Calculated properties

transition-state theory on RPBE with rev-vdW-DF2's prefactor gives one O atom adsorbed on bare β-Mo₂N-type tetragonal W₂N(001) (remark: the same calculation in r2SCAN+rVV10 missed its lab check on barriers; the surface is metastable, as it has a lower form) a jump rate per path in the next-easiest direction after the easiest at 25 °C of 15 s⁻¹, a jump rate per path in the next-easiest direction after the easiest at 100 °C of 3100 s⁻¹, a jump rate per path in the next-easiest direction after the easiest at 250 °C of 1.3e+06 s⁻¹ and a jump rate per path in the next-easiest direction after the easiest at 400 °C of 3.8e+07 s⁻¹.
HSE06 on r²SCAN geometries predicts that an O atom (bonded to 1 In, 2 Ga and 1 Zn; 2.80 Å from the defect) at an O vacancy (charge 0; the missing O was bonded to 1 In and 2 Zn; nearest metals In at 1.7 Å, Zn at 1.7 Å, Zn at 2.9 Å, Ga at 3.1 Å and Ga at 3.3 Å) in amorphous InGaZnO4 of low density (5.24 g/cm³) (remark: such values missed their lab check; a learned potential made the glass) has a ¹⁷O quadrupole coupling constant (C_Q) of -3.49 MHz.
HSE06 (partly with r²SCAN force constants) + T-matrix and Boltzmann transport predicts that a Cu substitutional on Si (Cu_Si) in 4H-carborundum (4H phase, Si h-site, charge q = 0, 3 unpaired spins, defect density 1e20 cm⁻³) (remark: the same calculation in r2SCAN missed its lab check; leaves out scattering by the defect's spin or reorientation; from a small supercell, whose images affect the defect strongly) has a mean inverse phonon lifetime at 2 THz from defect-induced force-constant changes alone of 0.13 ns⁻¹, a mean inverse phonon lifetime at 3 THz from defect-induced force-constant changes alone of 0.70 ns⁻¹, a mean inverse phonon lifetime at 4 THz from defect-induced force-constant changes alone of 2.4 ns⁻¹, a mean inverse phonon lifetime at 6 THz from defect-induced force-constant changes alone of 24 ns⁻¹, a mean inverse phonon lifetime at 8 THz from defect-induced force-constant changes alone of 140 ns⁻¹ and a mean inverse phonon lifetime at 12 THz from defect-induced force-constant changes alone of 98 ns⁻¹.
ωB97M-V//ωB97X-D3(BJ) gives the gas-phase dissociation WO2(OiPr)2⁺ → WO(OiPr)2 + O⁺ (remark: not checked against measurements) a D(0 K) of 10.84 eV.
optB88-vdW//rev-vdW-DF2 predicts that the reaction cyclo[CCHCH(O)CHCHCH]* + O* → cyclo[CCCH(O)CHCHCH]* + OH* on Ir(211) (remark: the same calculation in rev-vdW-DF2 missed its lab check) has a ΔE‡ from the separately adsorbed reactants of 1.59 eV.
r²SCAN+rVV10 predicts that one Ne atom in amorphous phase of AlN (one cell's bottleneck, 4 Al/4 N ring, center 1.66 Å from nearest undisplaced glass atom, min. contact Ne–Al 2.02 Å) (remark: a learned potential made the glass; bonds of the glass change) has a site-to-site jump distance across the barrier of 4.0 angstrom, a maximum net displacement of a glass atom in the jump over the barrier of 0.5 angstrom, a hopping barrier for that one jump from its shallower minimum, using coarser settings of 1.36 eV and a diffusion barrier of that individual hop from its more stable site, with coarser settings of 1.72 eV.
r²SCAN+rVV10 predicts that C₂H₂(ads) on a-HfO₂, OH site density 6.7 /nm² (undissociated, 0.84 molecules/nm²) (remark: one small patch, and a learned potential made the glass) has a shortest adsorbate–surface C–Hf distance of 3.09 angstrom, a maximum adsorption-induced C–H bond length change of 0.009 angstrom and a largest C-C bond length change, adsorbed minus free molecule of 0.005 angstrom.
rev-vdW-DF2 gives the reaction SiOCH(CH2N(CH3)2)(CH3)* → dmap* + Si* on Ni-terminated δ-Ni2Si(100) (axes b < a < c) (dmap: 1-dimethylamino-2-propoxide) (remark: the saddle has no imaginary mode on a rigid slab) a r(O···Si) of the scissile bond in the transition structure of 2.08 angstrom, a Q_ads^TS (Bader, net) of -0.18 e and a ΔE_ZPE‡ for the forward reaction of -0.03 eV.